Computed values

crystal	system	theory	remark	local s spin magnetization inside the PAW sphere [electrons]	p component of the local spin magnetization in the PAW sphere [electrons]
amorphous InGaZnO4 (cooled at 270 K/ps)	O atom (neighbours Ga at 1.89 Å (which has 4 O), In at 2.22 Å (5 O), In at 2.22 Å (6 O), In at 2.27 Å (5 O); 2.71 Å from the defect) at an O vacancy (charge +1; the missing O was bonded to 2 In and 2 Zn; nearest metals Zn at 1.8 Å, In at 2.0 Å, Zn at 2.1 Å, In at 2.4 Å and Ga at 3.4 Å)	DFT (r2SCAN)	a learned potential made the glass; it may ionize in a larger cell; this form is never the stable one in HSE06	0.007	0.035